Calculated properties

## Cd2PoSe [P-4m2]
r2SCAN+rVV10 results
energy spacing of the two uppermost valence bands: 0.00 eV